Calculated properties

Ni-doped polar orthorhombic ZrO2 (Pca2₁) with Ni on 3.12% of cation sites and charge-compensating vacancies on 1.56% of O sites, zero pressure, one Zr31NiO63 SQS / LDA (remark: not checked against measurements) / bulk modulus K (VRH): 217 GPa / isotropic aggregate shear modulus, (G_V + G_R)/2: 102 GPa
P21/c monoclinic phase of HfO2 with Y dopants on 9.38% of cation sites and P co-dopants on 9.38%, zero pressure, one Hf26Y3P3O64 SQS / r2SCAN+rVV10 (remark: not checked against measurements) / bulk modulus K (VRH): 162 GPa / isotropic aggregate shear modulus, (G_V + G_R)/2: 76 GPa
monoclinic (P21/c) ZrO2 with Zn on 3.12% of the cation sites and Mo on 3.12% of the cation sites, stress-free, one quasi-random Zr30ZnMoO64 cell / r2SCAN+rVV10 (remark: not checked against measurements) / bulk modulus K (VRH): 159 GPa / isotropic aggregate shear modulus, (G_V + G_R)/2: 88 GPa
polar orthorhombic (Pca21) ZrO2 with Al on 6.25% of the cation sites, Si on 3.12% of the cation sites and compensating vacancies on 1.56% of the O sites, stress-free, one quasi-random Zr29Al2SiO63 cell / LDA (remark: not checked against measurements; the polar phase is strongly distorted) / bulk modulus K (VRH): 212 GPa / isotropic aggregate shear modulus, (G_V + G_R)/2: 76 GPa
HfO2:(Mg,Ta) in the polar Pca2₁ phase, on 6.25% and 12.5% of cation sites respectively, zero pressure, one Hf26Ta4Mg2O64 SQS / LDA (remark: not checked against measurements) / bulk modulus K (VRH): 223 GPa / isotropic aggregate shear modulus, (G_V + G_R)/2: 114 GPa
Sr-doped polar orthorhombic HfO2 (Pca2₁) with Sr on 9.38% of cation sites and charge-compensating vacancies on 4.69% of O sites, zero pressure, one Hf29Sr3O61 SQS / r2SCAN+rVV10 (remark: not checked against measurements; the polar phase is strongly distorted; uncertain, as one strain is very soft) / bulk modulus K (VRH): 188 GPa / isotropic aggregate shear modulus, (G_V + G_R)/2: 85 GPa
ZrO2:(Sc,Ta) in the polar Pca2₁ phase, on 12.5% and 12.5% of cation sites respectively, zero pressure, one Zr24Sc4Ta4O64 SQS / LDA (remark: not checked against measurements) / bulk modulus K (VRH): 219 GPa / isotropic aggregate shear modulus, (G_V + G_R)/2: 109 GPa
Bi-doped polar orthorhombic HfO2 (Pca2₁) with Bi on 6.25% of cation sites and charge-compensating vacancies on 1.56% of O sites, zero pressure, one Hf30Bi2O63 SQS / LDA (remark: not checked against measurements) / bulk modulus K (VRH): 220 GPa / isotropic aggregate shear modulus, (G_V + G_R)/2: 109 GPa
Lu-doped polar orthorhombic Hf0.5Zr0.5O2 (Pca2₁) with Lu on 6.25% of cation sites and charge-compensating vacancies on 1.56% of O sites, zero pressure, one Hf15Zr15Lu2O63 SQS / LDA (remark: not checked against measurements) / bulk modulus K (VRH): 228 GPa / isotropic aggregate shear modulus, (G_V + G_R)/2: 107 GPa
Ba-doped monoclinic HfO2 (P21/c) with Ba on 3.12% of cation sites and charge-compensating vacancies on 1.56% of O sites, zero pressure, one Hf31BaO63 SQS / r2SCAN+rVV10 (remark: not checked against measurements) / bulk modulus K (VRH): 178 GPa / isotropic aggregate shear modulus, (G_V + G_R)/2: 99 GPa
polar orthorhombic (Pca21) ZrO2 with La on 3.12% of the cation sites and Cl on 1.56% of the anion sites, stress-free, one quasi-random Zr31LaO63Cl cell / HSE06 (remark: not checked against measurements) / bulk modulus K (VRH): 192 GPa / isotropic aggregate shear modulus, (G_V + G_R)/2: 101 GPa
HfO2:Sn (12.5 cat%) in the monoclinic P21/c phase, zero pressure, one Hf28Sn4O64 SQS / r2SCAN+rVV10 (remark: not checked against measurements) / bulk modulus K (VRH): 185 GPa / isotropic aggregate shear modulus, (G_V + G_R)/2: 96 GPa
polar orthorhombic HfO2 doped with 25% Zr (cation-site basis), dopant-ordered by filling adjacent cation planes perpendicular to the Pca2_1 c axis in turn, fully relaxed Hf24Zr8O64 supercell / LDA (remark: not checked against measurements) / bulk modulus K (VRH): 236 GPa / isotropic aggregate shear modulus, (G_V + G_R)/2: 118 GPa
Sb-doped polar orthorhombic ZrO2 (Pca2₁) with Sb on 6.25% of cation sites and charge-compensating vacancies on 1.56% of O sites, zero pressure, one Zr30Sb2O63 SQS / r2SCAN (remark: not checked against measurements) / bulk modulus K (VRH): 188 GPa / isotropic aggregate shear modulus, (G_V + G_R)/2: 97 GPa
Pca2₁ ZrO2 with 6.25% Ti on the cation sites, zero pressure, one Zr30Ti2O64 SQS / r2SCAN+rVV10 (remark: not checked against measurements) / bulk modulus K (VRH): 183 GPa / isotropic aggregate shear modulus, (G_V + G_R)/2: 104 GPa
monoclinic (P21/c) Hf0.5Zr0.5O2 with S on 3.12% of the anion sites, zero pressure, one Hf16Zr16O62S2 SQS / r2SCAN+rVV10 (remark: not checked against measurements) / bulk modulus K (VRH): 181 GPa / isotropic aggregate shear modulus, (G_V + G_R)/2: 98 GPa
Gd,Sc-codoped polar orthorhombic (Pca2_1) ZrO2 with Gd on 3.12% and Sc on 3.12% of the cation sites and compensating vacancies on 1.56% of the O sites, zero pressure, one Zr30GdScO63 SQS / r2SCAN (remark: not checked against measurements) / bulk modulus K (VRH): 202 GPa / isotropic aggregate shear modulus, (G_V + G_R)/2: 98 GPa
Gd,Ge-codoped polar orthorhombic (Pca2_1) ZrO2 with Gd on 12.5% and Ge on 6.25% of the cation sites and compensating vacancies on 3.12% of the O sites, zero pressure, one Zr26Gd4Ge2O62 SQS / r2SCAN+rVV10 (remark: not checked against measurements; the polar phase is strongly distorted) / bulk modulus K (VRH): 185 GPa / isotropic aggregate shear modulus, (G_V + G_R)/2: 81 GPa
polar orthorhombic (Pca21) ZrO2 with Y on 6.25% of the cation sites, Ti on 3.12% of the cation sites and compensating vacancies on 1.56% of the O sites, stress-free, one quasi-random Zr29Y2TiO63 cell / r2SCAN+rVV10 (remark: not checked against measurements; uncertain, as one strain is very soft) / bulk modulus K (VRH): 206 GPa / isotropic aggregate shear modulus, (G_V + G_R)/2: 99 GPa
polar orthorhombic (Pca21) Hf0.5Zr0.5O2 with Er on 6.25% of the cation sites and compensating vacancies on 1.56% of the O sites, stress-free, one quasi-random Hf15Zr15Er2O63 cell / r2SCAN (remark: not checked against measurements) / bulk modulus K (VRH): 208 GPa / isotropic aggregate shear modulus, (G_V + G_R)/2: 103 GPa
polar orthorhombic (Pca21) HfO2 with W on 6.25% of the cation sites and compensating vacancies on 3.12% of the cation sites, stress-free, one quasi-random Hf29W2O64 cell / LDA (remark: not checked against measurements) / bulk modulus K (VRH): 216 GPa / isotropic aggregate shear modulus, (G_V + G_R)/2: 111 GPa
Bi-doped polar orthorhombic ZrO2 (Pca2₁) with Bi on 12.5% of cation sites and charge-compensating vacancies on 3.12% of O sites, zero pressure, one Zr28Bi4O62 SQS / PBEsol (remark: not checked against measurements; uncertain, as one strain is very soft) / bulk modulus K (VRH): 158 GPa / isotropic aggregate shear modulus, (G_V + G_R)/2: 72 GPa
Pca2₁ ZrO2 with 3.12% Sn on the cation sites, zero pressure, one Zr31SnO64 SQS / LDA (remark: not checked against measurements) / bulk modulus K (VRH): 220 GPa / isotropic aggregate shear modulus, (G_V + G_R)/2: 109 GPa
Pca2_1 HfO2:V with 12.5% V and 3.12% charge-compensating vacancies, both on the cation sublattice, zero pressure, one Hf27V4O64 SQS / r2SCAN+rVV10 (remark: not checked against measurements) / bulk modulus K (VRH): 177 GPa / isotropic aggregate shear modulus, (G_V + G_R)/2: 85 GPa
layered Al-doped Pca2₁ ZrO2, Al on 6.25% of cation sites filling adjacent cation planes ⊥ b in turn, with compensating vacancies on 1.56% of O sites, fully relaxed Zr30Al2O63 supercell / PBEsol (remark: not checked against measurements) / bulk modulus K (VRH): 190 GPa / isotropic aggregate shear modulus, (G_V + G_R)/2: 87 GPa
P42/nmc-phase Hf0.5Zr0.5O2 whose cation sites are 12.5% Er and whose O sites are 3.12% vacant, the vacancies compensating the dopant, zero pressure, one Hf14Zr14Er4O62 SQS / r2SCAN+rVV10 (remark: not checked against measurements) / bulk modulus K (VRH): 202 GPa / isotropic aggregate shear modulus, (G_V + G_R)/2: 58 GPa
P21/c monoclinic phase of Hf0.5Zr0.5O2 with Sc dopants on 6.25% of cation sites and Ta co-dopants on 6.25%, zero pressure, one Hf14Zr14Sc2Ta2O64 SQS / r2SCAN+rVV10 (remark: not checked against measurements) / bulk modulus K (VRH): 181 GPa / isotropic aggregate shear modulus, (G_V + G_R)/2: 98 GPa
HfO2:(La,Ta) in the polar Pca2₁ phase, on 3.12% and 3.12% of cation sites respectively, zero pressure, one Hf30LaTaO64 SQS / LDA (remark: not checked against measurements) / bulk modulus K (VRH): 232 GPa / isotropic aggregate shear modulus, (G_V + G_R)/2: 116 GPa
monoclinic (P21/c) HfO2 with Ga on 12.5% of the cation sites and Ta on 12.5% of the cation sites, stress-free, one quasi-random Hf24Ga4Ta4O64 cell / r2SCAN+rVV10 (remark: not checked against measurements) / bulk modulus K (VRH): 209 GPa / isotropic aggregate shear modulus, (G_V + G_R)/2: 92 GPa
Zn-doped polar orthorhombic ZrO2 (Pca2₁) with Zn on 6.25% of cation sites and charge-compensating vacancies on 3.12% of O sites, zero pressure, one Zr30Zn2O62 SQS / r2SCAN+rVV10 (remark: not checked against measurements) / bulk modulus K (VRH): 197 GPa / isotropic aggregate shear modulus, (G_V + G_R)/2: 88 GPa
Pca2₁ ZrO2 with 12.5% Ti on the cation sites, zero pressure, one Zr28Ti4O64 SQS / PBEsol (remark: not checked against measurements; uncertain, as one strain is very soft) / bulk modulus K (VRH): 157 GPa / isotropic aggregate shear modulus, (G_V + G_R)/2: 93 GPa
polar orthorhombic (Pca21) ZrO2 with Ge on 6.25% of the cation sites, with the dopants filling adjacent cation planes in turn, normal to the polar phase's c axis, stress-free, Zr30Ge2O64 cell / PBEsol (remark: not checked against measurements; uncertain, as one strain is very soft) / bulk modulus K (VRH): 192 GPa / isotropic aggregate shear modulus, (G_V + G_R)/2: 88 GPa